{"compound": "Sc5PdNi4", "space_group": "P4/mmm", "method": "r2SCAN", "lattice constant a [Å]": 3.174, "lattice constant c [Å]": 15.93, "density [g/cm³]": 5.856, "mean distance to the nearest neighbour [Å]": 2.739, "shortest distance between two atoms [Å]": 2.725}
{"compound": "HgI2Cl", "space_group": "No. 1", "system": "Te(I) center (site 3 of 4), site fraction 1/16", "method": "r2SCAN+D3(BJ)", "lattice constant a [Å]": 6.861, "lattice constant b [Å]": 7.084, "lattice constant c [Å]": 7.581, "mean distance from the doped site to its nearest neighbour [Å]": 2.624, "change in volume per atom [%]": -1.050}
{"compound": "palmierite-type Sr3V2O8", "system": "Mo(V) center, site fraction 1/4", "method": "r2SCAN", "lattice constant a [Å]": 5.671, "lattice constant c [Å]": 20.20, "mean distance from the doped site to its 4 nearest neighbours [Å]": 1.816, "change in volume per atom [%]": 2.064}
{"compound": "Ce2Pd2Cd", "system": "thin film exposing the (100) face, around 12 Å in thickness", "method": "PBEsol", "lattice constant a [Å]": 3.764, "lattice constant b [Å]": 7.672, "mean distance to the nearest neighbour [Å]": 2.855, "height between the outermost atoms [Å]": 10.08}